DFT results

Formula; Symmetry; Theory; Result
Ta3C; P-1; DFT-r2SCAN; magnetic moment 0.00 μB/atom
YNiBO4; Pnma; r2SCAN+U; magnetic moment 0.00 μB/atom
In3C2; P4/mmm; DFT-r2SCAN; volume 22.0 Å³/atom
BeCdSn2As4; I-42m; r2SCAN+rVV10; volume 24.7 Å³/atom